Simulation summary

Mo2 Ru3 V4 in P-3m1 was studied in r²SCAN, where its real permittivity ε′ at 633 nm equals -4.5 and its imaginary part of the relative permittivity at 633 nm equals 37. Within r²SCAN, Ge1 Hf1 Si1 in Cmcm is found to have a real permittivity ε′ at 633 nm of 10 and an imaginary part of the relative permittivity at 633 nm of 23. Cu2 Sc1 Zn5 in Immm was studied in r²SCAN, where its real permittivity ε′ at 633 nm equals -7.8 and its imaginary part of the relative permittivity at 633 nm equals 21. Ge3 Li1 Sr2 in Fmmm was studied in r²SCAN, where its real permittivity ε′ at 633 nm equals 13 and its imaginary part of the relative permittivity at 633 nm equals 11. LiCa2Pt4Ge3 in P-4m2 was studied in r²SCAN, where its real permittivity ε′ at 633 nm equals -6.8 and its imaginary part of the relative permittivity at 633 nm equals 12. Within r²SCAN, Ce2 H1 Rh6 in Fm-3m is found to have a real permittivity ε′ at 633 nm of -9.2 and an imaginary part of the relative permittivity at 633 nm of 19. Cr1 Ir1 Pd2 in P4/mmm was studied in r²SCAN, where its real permittivity ε′ at 633 nm equals -16 and its imaginary part of the relative permittivity at 633 nm equals 19. Al1 Ca2 Cu2 in Immm was studied in r²SCAN, where its real permittivity ε′ at 633 nm equals -12 and its imaginary part of the relative permittivity at 633 nm equals 10. Hf3 N1 Zr1 in Pm-3m was studied in r²SCAN, where its real permittivity ε′ at 633 nm equals -1.6 and its imaginary part of the relative permittivity at 633 nm equals 20. Cu2 Mg3 Sr2 in C2/m was studied in r²SCAN, where its real permittivity ε′ at 633 nm equals -12 and its imaginary part of the relative permittivity at 633 nm equals 11. Within r²SCAN, La1 Pd6 Zn1 in P4/mmm is found to have a real permittivity ε′ at 633 nm of 2.0 and an imaginary part of the relative permittivity at 633 nm of 19. Within r²SCAN, Al1 Au1 V6 in Pm-3 is found to have a real permittivity ε′ at 633 nm of -0.36 and an imaginary part of the relative permittivity at 633 nm of 30.